Simulation summary

Task: estimate the DFT (PBE) result for cubic NbNiSi in F4̄3m, no. 216 (-2.25% biaxial strain in the (111) plane, other dimensions held).
Answer: density of states within about 0.2 eV of the Fermi level 0.907 states/eV per atom, mean Fermi velocity 3.208 10⁵ m/s, energy relative to the unstrained cell 20.61 meV/atom and mean in-plane stress, positive in tension -10.18 GPa

Q: What does PW91 give for B1 cadmium selenide (+3.6% uniaxial strain along [111]) (remark: doubtful)?
A: The density of states within about 0.2 eV of the Fermi level is 0.192 states/eV per atom.

Q: What does rSCAN give for Ta2NbSi6 in C222 (on the lattice of Ta2NbGe6)?
A: The density of states within about 0.2 eV of the Fermi level is 0.336 states/eV per atom.

Q: What does DFT (PBE) give for siderite (iron carbonate) in R3̄c, no. 167 (on the lattice of MnCO3)?
A: The density of states within about 0.2 eV of the Fermi level is 1.086 states/eV per atom and the largest spin moment on one atom is 3.764 μB.
Experiment gives unstrained FeCO3 (calcite type, R-3c) an ordered moment of 5 μB (for Fe, neutron diffraction).

Task: estimate the DFT (PBE) result for hexagonal cobalt(II) telluride in P6₃/mmc, no. 194.
Answer: density of states within about 0.2 eV of the Fermi level 0.906 states/eV per atom and mean Fermi velocity 3.337 10⁵ m/s

Q: What does PW91 give for AlB2-type tantalum diboride in P6/mmm, no. 191?
A: The density of states within about 0.2 eV of the Fermi level is 0.339 states/eV per atom and the mean Fermi velocity is 8.726 10⁵ m/s.

Task: estimate the DFT (PBE) result for tetragonal FePd₃Cu₃Al in P4̄m2, no. 115 (+2.4% biaxial strain in the (001) plane).
Answer: density of states within about 0.2 eV of the Fermi level 0.668 states/eV per atom, spin polarisation near the Fermi level -62.70 % and largest spin moment on one atom 3.046 μB

Q: What does PBE+D3 give for cubic AuIn in Fm3̄m, no. 225?
A: The density of states within about 0.2 eV of the Fermi level is 0.354 states/eV per atom and the energy relative to the P4/mmm structure is -67.58 meV/atom.